Calculated properties

At the r2SCAN+rVV10 level, CdS2O3·2H2O (P2_1/c) shows a m*_DOS,h of 11 m_0, a 300 K effective density of valence-band states N_V of 9.8e+20 cm^-3 and an E(VB) − E(VB−1) of 0.00 eV. At the r2SCAN+rVV10 level, AgTaO(SeO3)2 (Cmcm) shows a m*_DOS,h of 9.9 m_0, a 300 K effective density of valence-band states N_V of 7.9e+20 cm^-3 and an E(VB) − E(VB−1) of 0.00 eV. At the r2SCAN+rVV10 level, PuBr3-type DyCl3 shows a m*_DOS,h of 2.1 m_0, a 300 K effective density of valence-band states N_V of 7.7e+19 cm^-3 and an E(VB) − E(VB−1) of 0.18 eV. At the r2SCAN+rVV10 level, VSe2 (Fmm2) shows a m*_DOS,h of 1.9 m_0, a 300 K effective density of valence-band states N_V of 6.6e+19 cm^-3 and an E(VB) − E(VB−1) in the spin channel of the valence-band maximum of 0.38 eV. According to r2SCAN+rVV10, YScBr6 (C2) has a m*_DOS,h of 4.0 m_0, a 300 K effective density of valence-band states N_V of 2e+20 cm^-3 and an E(VB) − E(VB−1) of 0.07 eV. At the r2SCAN+rVV10 level, C4H6DyFO6 (C2/m) shows a m*_DOS,h of 10 m_0, a 300 K effective density of valence-band states N_V of 8.5e+20 cm^-3 and an E(VB) − E(VB−1) of 0.01 eV. At the r2SCAN+rVV10 level, SnSO4 (Pnma) shows a m*_DOS,h of 3.1 m_0, a 300 K effective density of valence-band states N_V of 1.4e+20 cm^-3 and an E(VB) − E(VB−1) of 0.00 eV. According to r2SCAN+rVV10, ZrS2Cl2 (C2/m) has a m*_DOS,h of 8.0 m_0, a 300 K effective density of valence-band states N_V of 5.7e+20 cm^-3 and an E(VB) − E(VB−1) of 0.62 eV.